First-principles data

HSE06 gives Hg substituting for In in Nb3In (P4/mmm) (1 in 8) a near-Fermi-level density of states (DOS, window half-width ≈ 0.4 eV) of 0.461 states/eV per atom. LDA predicts that a neutral Se vacancy (V_Se) (site 1 of 2) in Sc5AsSe4 (Immm) (30-atom cell) has a near-Fermi-level density of states (DOS, window half-width ≈ 0.4 eV) of 0.590 states/eV per atom. TM predicts that a Cu dopant on a Ni site (Cu_Ni) (next to 6 Ni, 3 Pd and 3 Pt) in PtPd2Ni4 (R3m) (25% Cu) has a near-Fermi-level density of states (DOS, window half-width ≈ 0.4 eV) of 1.083 states/eV per atom, a spin polarisation near the Fermi level of -58.55 %, a net spin magnetisation per cell of 2.897 μ_B and a maximum local spin moment of 0.858 μ_B. PBEsol predicts that a neutral Ru vacancy (Vac_Ru) in VRu2Zn (Fm-3m) (32-atom cell) has a near-Fermi-level density of states (DOS, window half-width ≈ 0.4 eV) of 0.813 states/eV per atom. HSE06 gives Sn2CdSeTe2 (C2) a near-Fermi-level density of states (DOS, window half-width ≈ 0.4 eV) of 0.122 states/eV per atom. rMS-RPBEl predicts that a neutral Y vacancy (V_Y) (next to 4 As and 2 Sb) in Y4As3Sb (Cmmm) (32-atom cell) has a near-Fermi-level density of states (DOS, window half-width ≈ 0.4 eV) of 0.276 states/eV per atom. mTASK predicts that neutral Mg on the Pt site (Mg_Pt) in MgPtTe (F-43m) (24-atom cell) has a near-Fermi-level density of states (DOS, window half-width ≈ 0.4 eV) of 0.197 states/eV per atom. optB88-vdW predicts that W3O8 (P2/c) has a near-Fermi-level density of states (DOS, window half-width ≈ 0.4 eV) of 0.425 states/eV per atom. PBEsol predicts that neutral Nb on the Sn site (Nb_Sn) (site 3 of 3) in SrNb6Sn6 (P6/mmm) (26-atom cell) has a near-Fermi-level density of states (DOS, window half-width ≈ 0.4 eV) of 0.618 states/eV per atom. HSE06 gives a neutral Sn vacancy (V_Sn) in SrAu2ZnSn (I-4m2) (25-atom cell) a near-Fermi-level density of states (DOS, window half-width ≈ 0.4 eV) of 0.385 states/eV per atom. PBEsol predicts that a Cd dopant on a Ga site (Cd_Ga) in Mg5Ga2 (pentamagnesium digallide) (C2/c) (1 in 8) has a near-Fermi-level density of states (DOS, window half-width ≈ 0.4 eV) of 0.346 states/eV per atom. LDA predicts that Hf2WTiC4 (R3m) has a near-Fermi-level density of states (DOS, window half-width ≈ 0.4 eV) of 0.261 states/eV per atom. BLYP gives a Cd dopant on an Ag site (Cd_Ag) in Au2Ag (Fddd) (1 in 8) a near-Fermi-level density of states (DOS, window half-width ≈ 0.4 eV) of 0.280 states/eV per atom. rMS-RPBEl gives a neutral N vacancy (V_N) (next to 2 Hf and 4 Ti) in Hf3ZrTi2N6 (P4/mmm) (48-atom cell) a near-Fermi-level density of states (DOS, window half-width ≈ 0.4 eV) of 0.376 states/eV per atom. r2SCAN+SOC gives a neutral Ta vacancy (V_Ta) in TiTaB3 (Cmcm) (50-atom cell) a near-Fermi-level density of states (DOS, window half-width ≈ 0.4 eV) of 0.205 states/eV per atom. r2SCAN predicts that a Ni dopant on a Ca site (Ni_Ca) in CaCu2O3 (Pmmn) (1 in 8) (remark: doubtful: the cells may be in different spin or electronic states, so their differences needn't come from the stated change) has a near-Fermi-level density of states (DOS, window half-width ≈ 0.4 eV) of 0.187 states/eV per atom.